Calculated properties

ωB97M-V/SMD//B3LYP-D4 run on cleavage of the Si-N bond in Si(OH)3-NHSi(OH)3 (Si3N4 cluster model) by aqueous F⁻ in the presence of NH4⁺, microsolvated by 3 additional H2O, c(preassociated etchant) = 1 mol/L, associative path (remark: this method missed its lab check; ωB97M-V's Si-N barriers are far below those from measured etch rates) finished: Gibbs free energy of activation ΔG‡ at 25 °C for the greatest climb from the reactants or any previously reached minimum = 35.8 kJ/mol, log10(k_Eyring/s⁻¹) per bond at 25 °C with 1 mol/L pre-associated etchant = 6.5
LC-ωPBE-D3(BJ)/SMD//B3LYP-D4 run on H3PO4-mediated Si–O bond scission in the SiO2 model cluster Si(OSiH3)(OH)2-OSiH3 in water, associative alternative to the lowest reaction path identified, at 1 M etchant with 6 more explicit waters (remark: this method missed its lab check) finished: Gibbs free energy of activation ΔG‡ at 25 °C for the greatest climb from the reactants or any previously reached minimum = 70.9 kJ/mol
r2SCAN-D4/SMD//B3LYP-D4 run on aqueous-phase Ge–Si bond scission by HF + H3O⁺ in the SiGe model cluster GeH2(OH)-SiH3, adduct-free direct pathway, 1 M etchant as a preformed complex, 3 added explicit waters (remark: this method missed its lab check; ωB97M-V's barriers for Ge and SiGe are far above those from measured etch rates) finished: Gibbs free energy of activation ΔG‡ at 25 °C for the greatest climb from the reactants or any previously reached minimum = 159.8 kJ/mol, log10(k_Eyring/s⁻¹) per bond at 25 °C with 1 mol/L pre-associated etchant = -15.2
r2SCAN-D4/SMD//B3LYP-D4 run on Si–Si bond scission in SiH3-SiH3 (Si cluster model) by aqueous HF2⁻, 2 additional explicit H₂O, etchant at 1 mol L⁻¹, associative reaction path (remark: this method missed its lab check) finished: Gibbs free energy of activation ΔG‡ at 25 °C for the greatest climb from the reactants or any previously reached minimum = 98.3 kJ/mol, log10 of the pseudo-first-order Eyring rate constant per bond in s⁻¹ at 25 °C and 1 mol/L etchant = -4.4
LC-ωPBE-D3(BJ)/SMD//B3LYP-D4 run on the aqueous cleavage of the Hf-O bond of Hf(OH)F2-OHf(OH)3 (a cluster model of HfO2) by HF, 3 further explicit waters, etchant at 1 mol/L, a path on which the metal first binds the new group (remark: this method missed its lab check; the metal has fewer neighbors than in many solids, so may react far more easily than its film; the metal may hold too few waters; ωB97M-V's barriers on metals are below measured ones; forms with a further bridge, which can be much lower, were left out) finished: Gibbs free energy of activation ΔG‡ at 25 °C for the greatest climb from the reactants or any previously reached minimum = 65.1 kJ/mol, log10 of the pseudo-first-order Eyring rate constant per bond in s⁻¹ at 25 °C and 1 mol/L etchant = 1.4
ωB97M-V/SMD//B3LYP-D4 run on hydrolysis of the W–O bond in the WO3 cluster model WO2(OH)-OWO2OH by H2O in aqueous solution, hydrolysis pathway, in pure water, 3 extra water molecules treated explicitly (remark: this method missed its lab check; the metal has fewer neighbors than in many solids, so may react far more easily than its film; the metal may hold too few waters; ωB97M-V's barriers on metals are below measured ones; forms with a further bridge, which can be much lower, were left out) finished: Gibbs free energy of activation ΔG‡ at 25 °C for the greatest climb from the reactants or any previously reached minimum = 35.4 kJ/mol, log₁₀(k_TST/s⁻¹) per bond (pure H₂O, 25 °C) = 6.6
PBE0-D3(BJ)/SMD//B3LYP-D4 run on Ge(GeH3)3-GeH3 + H2O + H3O⁺ in water, Ge-Ge bond cleavage by acid hydrolysis (cluster model of germanium), microsolvated with 3 more H2O, 1 mol/L etchant, alternative to the lowest pathway located, D mechanism (remark: this method missed its lab check; rough, as a constrained structure stands in for a saddle; ωB97M-V's barriers for Ge and SiGe are far above those from measured etch rates) finished: Gibbs free energy of activation ΔG‡ at 25 °C for the greatest climb from the reactants or any previously reached minimum = 187.9 kJ/mol
PBE0-D3(BJ)/SMD//B3LYP-D4 run on reaction Si(C2H5)(CH3)2-OSiH3 + HF2⁻ (aqueous Si–O cleavage, cluster model for silylated oxides or low-k films), 3 additional explicit H₂O, etchant at 1 mol L⁻¹, associative reaction path (remark: this method missed its lab check) finished: Gibbs free energy of activation ΔG‡ at 25 °C for the greatest climb from the reactants or any previously reached minimum = 96.8 kJ/mol, log10 of the pseudo-first-order Eyring rate constant per bond in s⁻¹ at 25 °C and 1 mol/L etchant = -4.2
PBE0-D3(BJ)/SMD//B3LYP-D4 run on Zr–N bond cleavage in Zr(OH)3-NHZr(OH)3 (a cluster model of an oxidized zirconium nitride surface) by H3PO4 in aqueous solution, 3 additional explicit waters, etchant concentration 1 mol/L, via initial coordination of the entering group to the metal (remark: this method missed its lab check; the metal has fewer neighbors than in many solids, so may react far more easily than its film; the metal may hold too few waters; ωB97M-V's barriers on metals are below measured ones; forms with a further bridge, which can be much lower, were left out) finished: activation free energy at 25 °C (largest rise from the reactants or any earlier minimum, on or off the pathway) = 61.5 kJ/mol, log10 of the pseudo-first-order Eyring rate constant per bond in s⁻¹ at 25 °C and 1 mol/L etchant = 2.0
ωB97M-V/C-PCM//B3LYP-D4 run on aqueous oxidation of the Ge-Ge bond of GeH3-GeH3 (a cluster model of germanium) by H2SO5, 1 mol dm⁻³ preassociated etchant, 3 further water molecules treated explicitly, oxidation in one elementary step (remark: this method missed its lab check; B3LYP-D4 and ωB97M-V disagree, so the saddle may be misplaced; probably too high, as this functional overestimates saddles with a long O-O bond; ωB97M-V's barriers for Ge and SiGe are far above those from measured etch rates) finished: Gibbs free energy of activation ΔG‡ at 25 °C for the greatest climb from the reactants or any previously reached minimum = 167.3 kJ/mol, log10(k_Eyring/s⁻¹) per bond at 25 °C with 1 mol/L pre-associated etchant = -16.5
ωB97M-V/C-PCM//B3LYP-D4 run on Hf silicate Hf-O scission by H2O2(aq) (cluster model Hf(OSiH3)2(OH)-OSiH3, no O-O scission), explicit solvation by 3 extra H2O, etchant conc. 1 M, alternate mechanism to the lowest found, via initial addition of the new ligand to the metal (remark: this method missed its lab check; the metal has fewer neighbors than in many solids, so may react far more easily than its film; the metal may hold too few waters; ωB97M-V's barriers on metals are below measured ones; forms with a further bridge, which can be much lower, were left out) finished: Gibbs free energy of activation ΔG‡ at 25 °C for the greatest climb from the reactants or any previously reached minimum = 66.6 kJ/mol
ωB97M-V/SMD//B3LYP-D4 run on aqueous HF cleaving the Si-Si bond of SiH2(NH2)-SiH3 (silicon-rich nitride, cluster model), 3 additional explicit H₂O, etchant at 1 mol L⁻¹, associative reaction path (remark: this method missed its lab check; probably overstates the barrier, as another protonated group would leave first) finished: Gibbs free energy of activation ΔG‡ at 25 °C for the greatest climb from the reactants or any previously reached minimum = 84.8 kJ/mol, log10 of the pseudo-first-order Eyring rate constant per bond in s⁻¹ at 25 °C and 1 mol/L etchant = -2.1, base-10 logarithm of the second-order rate constant per bond in L/(mol·s) from the Eyring equation at 25 °C and infinite dilution = 5.4